{"compound": "YFeC2", "space_group": "No. 129", "method": "DFT (PBEsol)", "density [g/cm³]": 6.286, "mean distance to the nearest neighbour [Å]": 1.827, "lattice constant a [Å]": 3.474, "lattice constant c [Å]": 7.388, "mean distance from the Y site to its 5 nearest neighbours [Å]": 2.446}